{"formula": "dissociation of adsorbed H2 into 2 adsorbed H atoms on Rh(111) at a H precoverage of 13.9 nm⁻²", "case": "surface cell area 1.01 nm²", "xc": "rev-vdW-DF2", "remark": "this method missed its lab check on clean surfaces' barriers; the saddle is mainly another motion than the bond's breaking", "activation barrier from the adsorbed reactant [eV]": 0.00, "reverse activation barrier from the separately adsorbed products [eV]": 0.75, "energy of the transition state relative to the gas-phase reactant [eV]": -0.19, "energy of the transition state less that on the clean surface, both relative to the gas [eV]": 0.25}
{"formula": "the reaction Al(acac)Cl2* → AlCl2* + acac* on Al/Rh-terminated RhAl(110)", "case": "acac: acetylacetonate", "xc": "optB88-vdW//rev-vdW-DF2", "remark": "the same calculation in rev-vdW-DF2 missed its lab check; DFT didn't follow the whole path", "activation barrier from the adsorbed reactant [eV]": 1.38, "energy of the transition state relative to the gas-phase reactant [eV]": -0.27}